We ran r2SCAN+rVV10 with HSE06 band edges on CuI(110) (F-43m) with a La2Zr2O7(110) (Fd-3m) overlayer and found that its valence-band offset (La2Zr2O7 minus CuI) is -2.22 eV and its conduction-band offset (La2Zr2O7 minus CuI) is 0.771 eV.
We ran r2SCAN+rVV10 with HSE06 band edges on Si(100) (Fd-3m) with a LiZnP(110) (F-43m) overlayer, lattice match 4 and found that its valence-band offset (LiZnP minus Si) is -0.231 eV and its conduction-band offset (LiZnP minus Si) is 0.506 eV.
We ran r2SCAN+rVV10 on Hf4N3 in R3m and found that its work of adhesion to Zn(0001) (r2SCAN+rVV10) is 3.41 J/m^2.
When SrTa2Sb2O9 in Fmm2 is calculated with PBEsol, the enthalpy of formation is -2.4 eV/atom.
We ran r2SCAN+rVV10 on CaSnO3(010) (Pnma) covered by Ba3P4(010) (Fdd2) and found that its separation work is 1.07 J/m^2, its shortest interatomic distance across the interface is 2.49 Å and its interface dipole is -0.762 eV.
We ran r2SCAN+rVV10 with HSE06 band edges on Cmc21 K2Se3(100) on P-3m1 La2O2S(01-11) and found that its valence-band offset (K2Se3 minus La2O2S) is 0.581 eV and its conduction-band offset (K2Se3 minus La2O2S) is -2.02 eV.
When the Al0.9375Ga0.0625Sb/InAs heterojunction, pseudomorphic on InAs(001) is calculated with HSE06+SOC, the conduction-band offset (InAs minus Al0.9375Ga0.0625Sb) is -1.35 eV, the valence-band offset (Al0.9375Ga0.0625Sb minus InAs) is 0.262 eV, the calculated Eg(Al0.9375Ga0.0625Sb) is 1.39 eV and the calculated Eg(InAs) is 0.300 eV.
We ran r2SCAN+rVV10 on ThCu2P2(0001) (P-3m1) covered by SnSe2(0001) (P-3m1) and found that its separation work is 0.929 J/m^2, its shortest interatomic distance across the interface is 2.42 Å and its interface dipole is 0.814 eV.
We ran r2SCAN+rVV10 on Im-3m Na(111) on Pbam Ru5Si3(100), fit 3 and found that its separation work is 1.65 J/m^2, its shortest interatomic distance across the interface is 2.77 Å and its work function of Na minus that of Ru5Si3 is -1.98 eV.
When Ca2LaAu3 in Cmmm is calculated with r²SCAN, the enthalpy of formation is -0.8 eV/atom.
When Tm(0001) (P63/mmc) covered by Nb(111) (Im-3m) is calculated with r2SCAN+rVV10, the separation work is 3.14 J/m^2, the shortest interatomic distance across the interface is 2.82 Å and the work function of Nb minus that of Tm is 0.477 eV.
We ran r2SCAN+rVV10 with HSE06 band edges on a TaN(11-20) (P-6m2)/ZrO2(210) (Pca21) Schottky contact (remark: this method failed a lab check: a barrier's change between two metals on one substrate) and found that its n-type barrier height is 1.17 eV and its p-type barrier height is 4.33 eV.